Computed values

CoTi2S4 (space group Fd-3m)
functional: r2SCAN meta-GGA
CIELAB lightness L*: 60
CIELAB red-green coordinate a*: 0.00
b*: -4
CIELAB chroma: 4